* Ti diffusing along the Σ11 (113)[1-10] STGB of fcc Rh: PBEsol (remark: the same calculation in r2SCAN missed its lab check) ΔE for moving the solute from its most stable bulk Rh site to the segregation site (negative = downhill) -0.06 eV